Computed values

* intermetallic BaMg₆Ag₂Au₂ (space group Amm2): LDA (remark: doubtful: it includes the strain energy of another functional's geometry) ΔE_mix vs. P-6m2 BaMg₆Ag₄ and P-6m2 BaMg₆Au₄ -9.151 meV atom⁻¹
* intermetallic BaMg₆AgAu₃ (space group Amm2): r2SCAN+D4 (remark: doubtful: it includes the strain energy of another functional's geometry) ΔE_mix vs. P-6m2 BaMg₆Ag₄ and P-6m2 BaMg₆Au₄ -7.097 meV atom⁻¹